DFT results

r2SCAN+rVV10 run on CsHg2Cl5 (011) surface (P21/m, No. 11) finished: surface energy = 0.2 J m-2
r2SCAN run on Be2Al2O5 (Pna21, No. 33) finished: heat of formation = -3.1 eV per atom